formula; space group; method; remark; calculated band gap [eV]; measured
Sr3Sn2O7; Cmcm; GW (G0W0 from r2SCAN); -; 4.70; -
TbBiNi2O6; R3; HSE06 hybrid DFT; 4f levels left out; 2.17; -
Li3PaTi4O12; Im-3, #204; HSE06 hybrid DFT; -; 3.11; -
KCoMoS3; P2_1/m, #11; HSE06 hybrid DFT; -; 1.54; -
Ba6As3Br2Cl; P-3m1, #164; HSE06 hybrid DFT; -; 1.76; -
C8H9ClO2; Pnma, #62; r2SCAN+rVV10; -; 3.81; -
ZnRhF6; R-3; HSE06 hybrid DFT; -; 2.19; -
AuRhSnS3; Cmcm; HSE06 hybrid DFT; -; 0.00; -
Rb2LiU2S6; C2/m, #12; HSE06 hybrid DFT; -; 0.57; -
Ga11O15N; P1, #1; HSE06 hybrid DFT; -; 3.49; -
Ca6HfS8; Fm-3m, #225; HSE06 hybrid DFT; -; 3.29; -
YScGeO5; C2/c; r2SCAN meta-GGA; -; 4.31; -
CuH4P2O6; P21/c; r2SCAN meta-GGA; -; 1.79; -
EuAgScS3; C2/m, #12; r2SCAN meta-GGA; -; 0.00; -
AgGaSn; P4/nmm; HSE06 hybrid DFT; -; 0.00; -
La2CuGe6; Amm2, #38; r2SCAN meta-GGA; -; 0.00; -
MnFeAs; P-62m; r2SCAN meta-GGA; -; 0.00; -
HgCdSe2; Pmn2_1, #31; GW (G0W0 from HSE06); -; 0.84; -
TlAuUSe3; Cmcm; HSE06 hybrid DFT; -; 1.49; -
Zr3Ni6Ge5; Pmmn, #59; r2SCAN meta-GGA; -; 0.00; -
zinc-blende indium arsenide; -; GW (G0W0 from HSE06); -; 0.51; band gap = 0.36 eV (sphalerite, at Γ)
FeAlIrO6; P-31c, #163; HSE06 hybrid DFT; -; 1.04; -
ditungsten trinitride; Cm, #8; HSE06 hybrid DFT; -; 0.00; -
CsHg2InI4; P1, #1; r2SCAN+rVV10; -; 2.60; -